freestanding (101)-oriented Hf0.5Zr0.5O2 thin film 8 cation layers thick, cut from the ferroelectric orthorhombic Pca2_1 phase, P along c, Hf and Zr ordered on alternate planes, F⁻ adsorption on the positive side and F-for-O substitution on the negative side, 1 of each per 37 Å² / r2SCAN+rVV10 (remark: not checked against measurements) / expansion (+) or contraction (−) of the 1–2 cation layer spacing relative to bulk (numbering starts at the face the polarization points toward) -8.4 % / expansion (+) or contraction (−) of the 2–3 cation layer spacing relative to bulk (numbering starts at the face the polarization points toward) 0.7 % / expansion (+) or contraction (−) of the 3–4 cation layer spacing relative to bulk (numbering starts at the face the polarization points toward) 0.3 % / expansion (+) or contraction (−) of the 4–5 cation layer spacing relative to bulk (numbering starts at the face the polarization points toward) 0.4 % / expansion (+) or contraction (−) of the 5–6 cation layer spacing relative to bulk (numbering starts at the face the polarization points toward) -1.9 % / expansion (+) or contraction (−) of the 6–7 cation layer spacing relative to bulk (numbering starts at the face the polarization points toward) 5.2 %
a free-standing (001) film of 8 cation layers cut from tetragonal (P42/nmc) HfO2, indexed on a 3.6 × 3.6 × 5.2 Å cell, in-plane lattice relaxed, with areas as cut, bare / r2SCAN+rVV10 (remark: this method missed its lab check; the film left that phase as it relaxed, and what it became depends on the search) / (d_1,2 − d_bulk)/d_bulk for cation planes numbered from the surface (mean over both sides of the slab) -5.4 % / (d_2,3 − d_bulk)/d_bulk for cation planes numbered from the surface (mean over both sides of the slab) 5.5 % / (d_3,4 − d_bulk)/d_bulk for cation planes numbered from the surface (mean over both sides of the slab) -6.0 % / (d_4,5 − d_bulk)/d_bulk for cation planes numbered from the surface (mean over both sides of the slab) 5.3 %
substrate-free ZrO2 film 5 cation layers thick, cut parallel to the (-111) plane of the monoclinic P21/c crystal, O adatoms bound as peroxide, 4 per 44 Å² on each surface / r2SCAN+rVV10 (remark: not checked against measurements) / (d_1,2 − d_bulk)/d_bulk for cation planes numbered from the surface (mean over both sides of the slab) 0.6 % / (d_2,3 − d_bulk)/d_bulk for cation planes numbered from the surface (mean over both sides of the slab) -0.2 %